Simulation summary

According to PET-MAD-S 1.6 (machine-learned potential), Al2InNAs2 (Imm2) has a lowest optical phonon at the zone centre (negative if imaginary) of 97.39 cm⁻¹.
According to DFT (LDA), Nb2PdS4Se2 (C2/m) (remark: doubtful: it includes the strain energy of another functional's geometry) has a formation energy of -0.91 eV/atom.
At the PET-MAD-S 1.6 (machine-learned potential) level, lithium indium sulfide (LiInS2) (P3m1) shows an elastic constant C44 of 7.24 GPa and a Poisson's ratio (Hill average) of 0.358.
According to DFT (LDA), AuHfCl6 (P-1) has a lowest optical phonon at the zone centre (negative if imaginary) of 56.42 cm⁻¹.
At the DFT-r2SCAN level, Ge2SSeTe2 (P3m1) (remark: doubtful: it includes the strain energy of another functional's geometry) shows a formation energy of 0.01 eV/atom.
According to DFT-PBEsol, Pb3Mo2Sb (Fmm2) (keeping the Mo2Sn3Sb lattice) has a density of states within about 0.2 eV of the Fermi level of 0.546 states/eV per atom.
At the PBEsol+SOC level, NiCu (Pm-3m) shows a magnetic moment of 0.11 μB/atom.
At the DFT-PBEsol level, CoLuPO (P4/nmm) (+0.75% biaxial strain parallel to (001)) shows a lowest optical phonon at the zone centre (negative if imaginary) of 69.19 cm⁻¹.